Calculated properties

MgBr2 (magnesium bromide) in Fm-3m was studied in PET-OMAD-S (machine-learned potential), where its volume per atom equals 25.5 A^3/atom. La2Ni2SnSiAs2 in P4mm (+0.5% biaxial strain in the (001) plane) was studied in r2SCAN meta-GGA, where its volume per atom equals 21.8 A^3/atom. Within SCAN, Ga2Si2Se7 in C2/m is found to have an E_form of -0.25 eV atom⁻¹. Sc2PSb in P63/mmc (lattice fixed to that of Sc2PBi) was studied in HSE06 hybrid DFT, where its calculated band gap equals 0.00 eV. C20H12N4NiS8 in P-1 (under an applied pressure of 4 GPa) was studied in r2SCAN+D3(BJ), where its magnetic moment equals 0.02 μ_B/atom. RuPuB4 in Cmmm (+2% strain applied along the [010] axis) was studied in HSE06 hybrid DFT (remark: not the ground state), where its density of states N(E) averaged over approximately E_F ± 0.4 eV equals 0.123 states/eV per atom, its degree of spin polarisation around E_F equals 23.09 % and its max. atomic spin moment m_s equals 4.431 μB. Zn3Co2Fe in Cmmm was studied in PET-OMat-S (machine-learned potential), where its E_form equals 0.02 eV atom⁻¹. Within r2SCAN meta-GGA, Cu2Rb2STe in Amm2 (+1.5% strain applied along the [010] axis) is found to have a volume per atom of 34.7 A^3/atom. Within WC, NiAgI4 in C2 is found to have a max. atomic spin moment m_s of 1.143 μB. Within r2SCAN meta-GGA, Zn7S3Se4 in Imm2 (-0.5% biaxial strain parallel to (001)) is found to have a lattice parameter a of 3.903 angstrom, a cell length b of 27.36 angstrom, a unit-cell parameter c of 5.565 angstrom, a crystallographic density D_x of 4.860 g/cm3, a nearest-neighbor distance averaged over all atoms of 2.377 angstrom and a shortest Se–neighbor distance in the first coordination shell of 2.425 angstrom. Sc4Sr2BaO9 in R-3m was studied in HSE06 hybrid DFT, where its calculated smallest valence-to-conduction band gap at the same k-point equals 4.263 eV. Hg2Ge2PAs3 in C2 (+0.5% biaxial strain in the (001) plane) was studied in r2SCAN meta-GGA, where its first-shell As bond distance (max.) equals 2.671 angstrom and its out-of-plane strain normal to (001) equals -0.347 %.